{"formula": "HfO2", "sg": "Pca21", "case": "La on Hf's site, charge 0, spin 1/2, about C1 symmetry", "xc": "DD-PBE0 on HSE06 geometries", "remark": "a lower, rearranged state exists; the electron may be partly the host's own", "total hafnium spin population [electrons]": -0.02, "total lanthanum spin population [electrons]": 0.03, "total oxygen spin population [electrons]": 0.99}
{"formula": "ZrHfO4", "sg": "Pc", "case": "W–vacancy complex (WHf–VHf), polar orthorhombic polymorph, (001) planes occupied alternately by hafnium and zirconium, defect with net charge -3, electron spin 1/2 and symmetry close to C1", "xc": "r2SCAN on HSE06 geometries", "total hafnium spin population [electrons]": 0.01, "total oxygen spin population [electrons]": 0.22, "total tungsten spin population [electrons]": 0.72, "total zirconium spin population [electrons]": 0.05}